Simulation summary

compound & symmetry & system & functional & remark & top zone-centre optical mode [cm^-1] \\
\hline
Al2GaNi2 & P3m1 & - & LDA & without LO-TO splitting & 373 \\
ordered AlP0.2As0.8 & I-4m2 & - & PET-MAD-S 1.6 (machine-learned potential) & without LO-TO splitting & 441 \\
sodium bismuth fluoride & R-3m & - & PBEsol+D3(BJ) & without LO-TO splitting & 436 \\
molybdenum diphosphide & C2/m & - & MACE-MPA-0 (machine-learned potential) & without LO-TO splitting & 332 \\
ordered Cd0.5Hg0.5S0.5Te0.5 & P3m1 & - & LDA & without LO-TO splitting & 268 \\
NiCuAl & Cm & - & PET-OMat-S (machine-learned potential) & without LO-TO splitting & 335 \\
carbon & R-3m & sheet, 4 layers & r2SCAN+rVV10 & doubtful; without LO-TO splitting & 1604 \\
chromium(III) telluride & R-3 & - & GGA-PBEsol & without LO-TO splitting & 232 \\